Calculated properties

Calculations on Zn$_{2}$B$_{3}$O$_{6}$ in I$\bar{4}$3m, cubic with r²SCAN yield a calculated minimum vertical gap between the valence and conduction bands of 4.39 eV.

With HSE, we obtain for MgTeO$_{4}$ in Cmmm, orthorhombic a calculated minimum vertical gap between the valence and conduction bands of 2.80 eV.

With HSE06+D3, we obtain for ZnScON in P3m1, trigonal (no spin) a calculated minimum vertical gap between the valence and conduction bands of 3.38 eV and a mass density of 5.02 g/cm3.

With HSE, we obtain for SrLa$_{2}$S$_{3}$F$_{2}$ in P4/nmm, tetragonal a calculated minimum vertical gap between the valence and conduction bands of 2.43 eV.